When TlMoH2Br8 in #2 is calculated with r²SCAN+U+rVV10, the hydrogen 1s band centre (filled states only, valence band top at zero) is -6.09 eV, the Br 4p orbital occupancy per atom is 5.2 and the bromine 4p band centre (filled states only, valence band top at zero) is -2.55 eV.
We ran r²SCAN+rVV10 on K3Ca2NpSe6 in #12 and found that its selenium 4p band centre (filled states only, valence band top at zero) is -1.36 eV.
When UPCl10 in P-1 is calculated with r²SCAN+rVV10, the chlorine 3p band centre (filled states only, valence band top at zero) is -2.99 eV.
We ran r²SCAN+rVV10 on RbK2AlSb2 in #72 and found that its antimony 5s band centre (filled states only, valence band top at zero) is -8.27 eV, its Sb 5p orbital occupancy per atom is 4.3 and its antimony 5p band centre (filled states only, valence band top at zero) is -1.28 eV.
We ran r²SCAN+rVV10 on Tl3Sc3NpSe8 in #166 and found that its neptunium 5f band centre (filled states only, valence band top at zero) is -1.23 eV, its Se 4p orbital occupancy per atom is 4.6 and its selenium 4p band centre (filled states only, valence band top at zero) is -2.62 eV.
We ran r²SCAN+rVV10 on AgGaSnSe4 in #82 and found that its tin 5s band centre (filled states only, valence band top at zero) is -7.91 eV, its Sn 5p orbital occupancy per atom is 2.0, its Se 4p orbital occupancy per atom is 4.5 and its selenium 4p band centre (filled states only, valence band top at zero) is -2.44 eV.
When Fr2KSbBr6 in Fm-3m is calculated with r²SCAN+rVV10, the bromine 4p band centre (filled states only, valence band top at zero) is -1.77 eV.
We ran r²SCAN+rVV10 on Au2GeBr6 in #15 and found that its bromine 4p band centre (filled states only, valence band top at zero) is -3.12 eV.
We ran r²SCAN+rVV10 on K2NpI6 in R-3 and found that its iodine 5p band centre (filled states only, valence band top at zero) is -1.17 eV.
When AgScP2Se6 in #163 is calculated with r²SCAN+rVV10, the selenium 4p band centre (filled states only, valence band top at zero) is -2.65 eV.
When BaThSb2 in #166 is calculated with r²SCAN+rVV10, the antimony 5s band centre (filled states only, valence band top at zero) is -8.28 eV, the Sb 5p orbital occupancy per atom is 4.2 and the antimony 5p band centre (filled states only, valence band top at zero) is -1.48 eV.
We ran r²SCAN+rVV10 on Ba2ZnHfS5 in Cmc21 and found that its sulfur 3p band centre (filled states only, valence band top at zero) is -1.97 eV.